First-principles data

According to transition-state theory on r2SCAN+rVV10, one Ar atom in Y$_2$Si$_2$O$_7$ (amorphous) (at one cell's bottleneck, in a ring of 3 Y, 2 Si and 5 O atoms, centred 1.37 Å from the nearest atom of the undisturbed glass, closest contact Ar to O 2.49 Å) (remark: not checked against measurements; a learned potential made the glass; bonds of the glass change; uncertain by an order of magnitude or more; a real film may be far more permeable) has a base-10 logarithm of the gas permeability of that cell in mol/(m·s·Pa) at 25 °C in the dilute limit of -80.0, a base-10 logarithm of the gas permeability of that cell in mol/(m·s·Pa) at 200 °C in the dilute limit of -55.8, a base-10 logarithm of the gas permeability of that cell in mol/(m·s·Pa) at 400 °C in the dilute limit of -43.5 and a base-10 logarithm of the gas permeability of that cell in mol/(m·s·Pa) at 900 °C in the dilute limit of -31.0. At the HSE06 ΔSCF on r2SCAN+rVV10 geometries level, a Cl atom (bonded to Al; accepting 2 H bonds from O) of intact adsorbed [AlMe2Cl]2 on low-cristobalite SiO$_2$ (101) facet terminated by single silanols at 4.9/nm² (surface concentration Γ = 0.61 nm⁻²) (remark: not checked against measurements; partly dissociated, with a bond stretched by over 18%) shows a core-level Cl 2p3/2 binding-energy shift (relative to Cl bonded to 2 Al in gaseous [AlMe2Cl]2) of -1.34 eV. At the HSE06-D3(BJ)//r2SCAN+rVV10 level, the etch step (*Ge)2(*GeH)Ge• + CH3F(g) → (*Ge)2(*GeH)GeF + CH3(g) (the dangling bond taking F from CH3F) on H-Ge(100) surface (2×1, 1 H on each dimer atom) (1.28 nm² slab model) (remark: this method missed its lab check on barriers; semilocal DFT tends to lower or remove radicals' barriers) shows an activation energy E$_a$ with respect to the adsorbed reactant state of 1.26 eV, a transition state energy E$_{TS}$ referenced to the free reactants of 1.06 eV, a reverse barrier height measured from the adsorbed product state of 1.13 eV and an overall E$_a$ (max. rise from any state to a later one, incl. desorption) of 1.26 eV. At the r2SCAN+rVV10 level, Ti(OiPr)4 adsorbed on bare MgO(100) (molecularly adsorbed at 0.57 per nm²) (remark: not checked against measurements) shows an adsorption energy, defined as E(adsorbate/surface) − E(surface) − E(free adsorbate) of -2.56 eV. According to rev-vdW-DF2, CH$_4$* → CH$_3$* + H* on Co/Si-terminated CoSi(100) with 6.8 CH$_3$ per nm² already adsorbed (lateral cell area: 1.17 nm²) has a r(C···H) of the scissile bond in the transition structure of 1.66 angstrom, a TS imaginary mode frequency with a frozen slab (absolute value) of 892 1/cm, a Bader charge on the adsorbate in the transition state (net) of -0.24 e and a zero-point energy correction to the forward activation energy of -0.09 eV. According to HSE06 (relaxed in HSE06) + transition-state theory with r2SCAN prefactors, interstitial H in amorphous In-Al oxide (In:Al = 2:1) (mean over sites) (remark: a learned potential made the glass; not checked against measurements; only 6 of 12 sites gave a value; in r2SCAN it would probably ionise first at most sites; a larger cell would probably lower r2SCAN's barrier at some sites) has a log10 k$_{hop}$(100 °C) in s⁻¹, minimum-E$_a$ transfer of H from a metal cation to a lattice oxygen giving OH, charge state -1 of -0.4, a log10 k$_{hop}$(250 °C) in s⁻¹, minimum-E$_a$ transfer of H from a metal cation to a lattice oxygen giving OH, charge state -1 of 3.4 and a log10 k$_{hop}$(400 °C) in s⁻¹, minimum-E$_a$ transfer of H from a metal cation to a lattice oxygen giving OH, charge state -1 of 5.6. According to hybrid DFT (HSE06), polar orthorhombic (Pca21) Hf0.5Zr0.5O2 with Ga on 6.25% of the cation sites and P on 6.25% of the cation sites (stress-free, one quasi-random Hf14Zr14Ga2P2O64 cell) has an ε$_r$^S (static, mean) of 23.5, an ε$_{11}$^S (static, a = long axis) of 19.6, a b-axis static k value at fixed strain of 23.4 and an ε$_c$ at fixed strain (static, polar axis) of 27.6. According to PBE0-D3(BJ)/SMD//B3LYP-D4 with no outer waters, the aqueous conversion of [Y(NH2O)(H2O)6]²⁺ (distorted dodecahedral, singlet, ligand bound by 1 O on N and 1 amine N) to [Y(NH2OH)(OH)(H2O)5]²⁺ (capped octahedral, singlet, ligand bound by 1 O on N, protonated at amine N) (balanced by liquid water; ligand, in any protonation state: hydroxylamine) (remark: not checked against measurements) has a change in standard Gibbs free energy at 25 °C of 2.3 kJ/mol. At the ωB97M-V//ωB97X-D3(BJ) level, the gas-phase silylation reaction TaI$_5$ + SiHCl$_3$ → Ta(SiCl$_3$)I$_4$ + HI (remark: not checked against measurements; an atom bridges the metal and another atom in the product) shows an enthalpy change from reactants to products at 298 K of 92.8 kJ/mol, a ΔG of reaction at 100 °C and 1 bar of 100.7 kJ/mol, a ΔG of reaction at 200 °C and 1 bar of 103.2 kJ/mol, a ΔG of reaction at 300 °C and 1 bar of 105.7 kJ/mol and a ΔG of reaction at 400 °C and 1 bar of 108.2 kJ/mol. According to r2SCAN-D4//ωB97X-D3(BJ), the product complex of the gas-phase ligand exchange Ru(acac)2(CO)2 + AlH3 → RuH(acac)(CO)2 + AlH2(acac) (singlet; acac: acetylacetonate) (remark: not checked against measurements) has a H − H(separated reactants) at 298 K of -307.5 kJ/mol. According to LAK on r2SCAN geometries, an O atom (bonded to 2 Ga and 1 Zn; 3.66 Å from the defect) at an O vacancy (charge 0; the missing O was bonded to 2 Ga and 1 Zn; nearest metals Zn at 1.5 Å, Ga at 1.8 Å, Ga at 2.1 Å, Zn at 3.1 Å and Zn at 3.3 Å) in amorphous mixed oxide of indium, gallium and zinc in the atomic proportions 1:1:2 (remark: such values missed their lab check; a learned potential made the glass; includes a lasting rearrangement of the glass) has a ¹⁷O quadrupolar coupling constant C_Q of 4.62 MHz. According to rev-vdW-DF2, the band of the rock of CH3 bonded to Si (the lower in wavenumber of 2 such; 3 modes per cell) at the reacting site after the step SiMe3(NMe2) → SiMe3* + NMe2* on clean Cu(100) surface (A$_{cell}$ = 1.0 nm²) (remark: such values missed their lab check in r2SCAN+rVV10; the product may have lower forms) has an ω$_{harm}$ (intensity-weighted mean) of 695 1/cm. According to DFT (r2SCAN), an O atom (bonded to 3 Ga; to 4 Ga without the defect; 1.37 Å from the defect) at an O vacancy with one H 3.9 Å away (charge +1; as H on metal; the missing O was bonded to 3 Ga; the metals nearest to the vacant site are Ga at 1.8 Å, Ga at 2.1 Å, Ga at 2.4 Å, Ga at 2.9 Å and Ga at 3.2 Å) in amorphous oxide of Ga and Zn in the atomic ratio 5:1 (remark: such values missed their lab check; a learned potential made the glass) has a ¹⁷O quadrupolar coupling constant C_Q of 5.27 MHz and a η (EFG) of 0.57. According to r2SCAN on r2SCAN+rVV10 geometries, a C atom (in C2H6Ga; bonded to 3 H and Ga) of the adsorbed product of the step GaMe3 → GaMe2* + Me* on clean Ta(110) surface (surface concentration Γ = 0.81 nm⁻²) (remark: the product may have lower forms) has a net Bader charge of the carbon atom in the ground state of -0.37 e, a q$_{Bader}$(C) with the core hole (hole charge included) of -1.20 e and a ΔN$_{Bader}$ of the adsorbate (core-hole state minus ground state, overestimates charge transfer) of 0.68. At the hybrid DFT (HSE06) level, F on O's site next to a vacancy of O in ZrSiO4 (I41/amd) (in its lowest form at each charge) (remark: not checked against measurements) shows a P$_{min}$ (q = +1, E$_F$ at VBM), lowest principal value of the elastic dipole tensor P$_{ij}$ (P > 0 for expansion) of -8.0 eV, an elastic dipole P$_{mid}$ (intermediate eigenvalue, positive for outward expansion of the crystal), charge +1, E$_F$ = VBM of -3.6 eV and a largest principal value of the elastic dipole tensor in charge state +1 with the Fermi level at the VBM (positive for lattice expansion) of 0.0 eV. According to ωB97M-V/C-PCM//B3LYP-D4, the cleavage of the Ge–O bond by aqueous F⁻ in the GeH(SiH$_3$)$_2$-OH cluster model of SiGe (plus 3 explicit H2O, etchant conc. 1 M, proceeding associatively) (remark: this method missed its lab check; the change with temperature is unreliable; rough, as its top isn't a saddle) has a log10 of the reaction rate per bond in 1/s from the Eyring equation at 80 °C with 1 M etchant of -1.2.